{"compound": "Zn6TeSO4", "space_group": "Cm, no. 8", "method": "PBE+D2", "remark": "doubtful: it includes the strain energy of another functional's geometry", "energy of mixing from Zn3SO2 and Zn3TeO2 in the Cmc21 structure [meV/atom]": 12.35}